{"compound": "tetragonal ordered ScAl₀.₅Ga₀.₅", "space_group": "P4/mmm, no. 123", "method": "PET-OMAD-S (machine-learned potential)", "remark": "without LO-TO splitting", "top zone-centre optical mode [cm⁻¹]": 337}
{"compound": "tetragonal MoPtAl₂", "space_group": "P4/mmm, no. 123", "system": "-2% biaxial strain parallel to (001)", "method": "PET-MAD-S 1.6 (machine-learned potential)", "remark": "without LO-TO splitting", "top zone-centre optical mode [cm⁻¹]": 393}
{"compound": "Ca2Rh3Ni2B4", "space_group": "Fmmm", "method": "PBEsol", "remark": "without LO-TO splitting", "top zone-centre optical mode [cm⁻¹]": 700}
{"compound": "cubic ordered Cd₀.₇₅Zn₀.₂₅S", "space_group": "P-43m, no. 215", "method": "r2SCAN", "remark": "without LO-TO splitting", "top zone-centre optical mode [cm⁻¹]": 299}
{"compound": "orthorhombic Sc₄As₃Se", "space_group": "Cmmm, no. 65", "system": "lattice parameters set to Sc₄Sb₃Se values", "method": "r2SCAN", "remark": "without LO-TO splitting", "top zone-centre optical mode [cm⁻¹]": 223}
{"compound": "hexagonal V₃N", "space_group": "P6₃22, no. 182", "system": "lattice parameters set to W₃N values", "method": "HSEsol", "remark": "without LO-TO splitting", "top zone-centre optical mode [cm⁻¹]": 592}
{"compound": "monoclinic Zn₂Ge₂P₃Sb", "space_group": "C2, no. 5", "system": "-3.6% [010] uniaxial strain", "method": "PBEsol", "remark": "without LO-TO splitting", "top zone-centre optical mode [cm⁻¹]": 369}
{"compound": "Y2HfN3", "space_group": "P-3m1", "method": "PET-OMAD-S (machine-learned potential)", "remark": "without LO-TO splitting", "top zone-centre optical mode [cm⁻¹]": 525}